Task: estimate the LDA result for Ag_Li in LiMg2Ga in Fm-3m, no. 225 (1 in every 8 substituted).
Answer: lattice constant a 6.537 Å, mean distance from the doped site to its 8 nearest neighbours 2.779 Å and change in volume per atom 0.336 %

Q: What does GGA-PBEsol give for Sc3InAl2N6 in C2/m, no. 12?
A: The lattice constant a is 13.41 Å, the lattice constant b is 3.118 Å, the lattice constant c is 6.177 Å, the density is 5.099 g/cm³, the mean distance to the nearest neighbour is 2.115 Å and the mean distance from In to its 6 nearest neighbours is 2.244 Å.

Task: estimate the PBE+D3(BJ) result for Zn substituting for Ga (next to 1 Ga and 3 Te) in Ga2TeSe in P-6m2 (1 in 16).
Answer: lattice constant a 3.931 Å, lattice constant c 16.16 Å, mean distance from the doped site to its 4 nearest neighbours 2.563 Å and change in volume per atom -1.326 %

Q: What does r²SCAN+D3(BJ) give for Al substituting for Mo (site 1 of 3) in NbMo3S8 in Pmm2 (1 in 6)?
A: The lattice constant a is 3.246 Å, the lattice constant b is 12.11 Å, the lattice constant c is 5.626 Å, the mean distance from the doped site to its 6 nearest neighbours is 2.417 Å and the change in volume per atom is 1.666 %.

Task: estimate the LDA result for a nanosheet of chromium(III) oxychloride.
Answer: lattice constant a 3.122 Å, lattice constant b 3.789 Å and height between the outermost atoms 5.005 Å

Q: What does GGA-PBEsol give for HfWO4 in P4/mmm, no. 123?
A: The lattice constant a is 3.538 Å and the lattice constant c is 4.864 Å.

Task: estimate the GGA-PBE result for InAlGa2O6 in R3.
Answer: lattice constant a 5.127 Å and lattice constant c 13.80 Å

Q: What does GGA-PBE give for a sheet of Y2ClF?
A: The lattice constant a is 3.697 Å, the mean distance to the nearest neighbour is 2.444 Å, the height between the outermost atoms is 6.440 Å, the mean distance from Cl to its 3 nearest neighbours is 2.833 Å and the mean distance from F to its 3 nearest neighbours is 2.321 Å.

Q: What does GGA-PBE give for As substituting for O (next to 2 Nb and 1 Ta) in TaNbO5 in Pmn21 (1 in 20)?
A: The lattice constant a is 3.880 Å, the lattice constant b is 3.880 Å, the lattice constant c is 14.42 Å, the mean distance from the doped site to its 3 nearest neighbours is 2.442 Å and the change in volume per atom is 8.651 %.

Q: What does GGA-PBE give for TaNb2N3 in P-6m2?
A: The lattice constant a is 2.957 Å and the lattice constant c is 8.667 Å.

Task: estimate the GGA-PBE result for a (010)-oriented film of ordered Hf0.5Ti0.5Si (thickness: approx. 10 Å, indexing: ordered cell).
Answer: lattice constant a 3.719 Å, lattice constant b 6.748 Å, mean distance to the nearest neighbour 2.516 Å and height between the outermost atoms 9.333 Å

Q: What does r²SCAN+D3(BJ) give for P_Te (next to 3 Sb) in InSbSTe2 in R3m, no. 160 (1 in every 14 substituted)?
A: The lattice constant a is 4.078 Å, the lattice constant c is 29.54 Å, the mean distance from the doped site to its 3 nearest neighbours is 2.594 Å and the change in volume per atom is -1.724 %.

Task: estimate the GGA-PBEsol result for Pd_Cu in copper iron tin sulfide in Fmm2, no. 42 (1 in every 8 substituted).
Answer: lattice constant a 7.606 Å, lattice constant b 7.616 Å, lattice constant c 10.53 Å, mean distance from the doped site to its 4 nearest neighbours 2.354 Å and change in volume per atom 0.356 %

Task: estimate the GGA-PBEsol result for Ta_Ti in Ti4NbRu5 in P4/m, no. 83 (1 in every 12 substituted).
Answer: lattice constant a 6.866 Å, lattice constant c 3.074 Å, mean distance from the doped site to its 8 nearest neighbours 2.669 Å and change in volume per atom 0.635 %

Q: What does GGA-PBEsol give for a nanosheet of GeCrTe3?
A: The lattice constant a is 6.788 Å and the height between the outermost atoms is 3.396 Å.

Q: What does GGA-PBEsol give for a (11-20)-oriented film of WTiC2 (parent-cubic {110} orientation, with a thickness of about 8 Å)?
A: The lattice constant a is 5.270 Å, the lattice constant b is 5.294 Å, the mean distance to the nearest neighbour is 2.077 Å and the height between the outermost atoms is 6.180 Å.

Q: What does GGA-PBEsol give for Nb6SnPb in Pm-3?
A: The lattice constant a is 5.279 Å.

Task: estimate the GGA-PBEsol result for O substituting for P (9-fold site) in MgRh6P4 in P-6m2 (1 in 12).
Answer: lattice constant a 7.090 Å, lattice constant c 3.397 Å, mean distance from the doped site to its 9 nearest neighbours 2.501 Å and change in volume per atom -0.774 %

Q: What does GGA-PBE give for SiPb in P63mc?
A: The lattice constant a is 4.430 Å and the lattice constant c is 7.268 Å.

Q: What does GGA-PBE give for Mg_Na (site 1 of 2) in Na3Ag2Cl5 in C2/m, no. 12 (1 in every 9 substituted)?
A: The lattice constant a is 7.024 Å, the lattice constant b is 4.062 Å, the lattice constant c is 16.37 Å, the mean distance from the doped site to its 6 nearest neighbours is 2.567 Å and the change in volume per atom is 1.981 %.

Task: estimate the GGA-PBEsol result for L21 VMn2Al (remark: doubtful).
Answer: lattice constant a 5.740 Å
Measurements on it find a = 5.932 Å (L2_1).

Q: What does GGA-PBEsol give for SnCdSeTe in R3m?
A: The lattice constant a is 4.250 Å, the lattice constant c is 20.41 Å, the density is 6.827 g/cm³, the mean distance to the nearest neighbour is 2.927 Å and the shortest distance between two atoms is 2.850 Å.

Q: What does PBE+D3(BJ) give for In substituting for Sn in NbSnS4 in P-3m1 (1 in 4)?
A: The lattice constant a is 3.503 Å, the lattice constant c is 11.36 Å, the mean distance from the doped site to its 6 nearest neighbours is 2.566 Å and the change in volume per atom is -0.973 %.

Task: estimate the PBE+D3(BJ) result for Hf3SSe2Te3 in Cm.
Answer: lattice constant a 14.26 Å, lattice constant b 3.772 Å, lattice constant c 9.105 Å, density 7.857 g/cm³, mean distance to the nearest neighbour 2.689 Å and β of the conventional cell 106.9 °

Q: What does GGA-PBEsol give for Ta2WN3 in P-62m?
A: The lattice constant a is 5.155 Å, the lattice constant c is 2.884 Å, the density is 14.71 g/cm³, the mean distance to the nearest neighbour is 2.049 Å and the shortest distance between two atoms is 1.998 Å.

Task: estimate the GGA-PBE result for Pb2CGe in R3m, no. 160.
Answer: lattice constant a 4.117 Å and lattice constant c 21.33 Å

Task: estimate the GGA-PBE result for GeSi2N4 in Pm, no. 6.
Answer: lattice constant a 7.812 Å, lattice constant b 2.996 Å and lattice constant c 7.841 Å

Q: What does GGA-PBEsol give for N_O in rutile-type silicon dioxide (1 in every 16 substituted)?
A: The lattice constant a is 4.204 Å, the lattice constant c is 2.693 Å, the mean distance from the doped site to its 3 nearest neighbours is 1.804 Å and the change in volume per atom is 0.863 %.

Task: estimate the GGA-PBEsol result for a nanosheet of ordered In0.5Ga0.5Se0.75Te0.25.
Answer: lattice constant a 3.927 Å, lattice constant b 6.814 Å and height between the outermost atoms 5.299 Å

Task: estimate the GGA-PBE result for Zn_Al (next to 3 As and 1 Sb) in Al3As2Sb in Cm, no. 8 (1 in every 15 substituted).
Answer: lattice constant a 7.201 Å, lattice constant b 12.52 Å, lattice constant c 4.142 Å, mean distance from the doped site to its 4 nearest neighbours 2.533 Å and change in volume per atom -0.248 %

Q: What does LDA give for Sr2TiRuO6 in P4/mmm?
A: The lattice constant a is 5.477 Å and the lattice constant c is 3.813 Å.

Q: What does PBE+D3(BJ) give for Cd_In in indium monotelluride in P6_3/mmc, no. 194 (-1.2% biaxial strain in the (0001) plane, 1/16 doping)?
A: The lattice constant a is 4.258 Å, the lattice constant c is 17.55 Å, the mean distance from the doped site to its 4 nearest neighbours is 2.801 Å and the change in volume per atom is -1.377 %.